When CaCu3Rh4O12 (Im-3) is calculated with DFT (r2SCAN), the unscreened free-carrier plasma energy ħω_p is 1.25 eV, the solar absorptance at zero transmittance is 66 %, the VLT (10 nm film) is 45 % and the mean interband ε″ (800–2500 nm) is 9.1.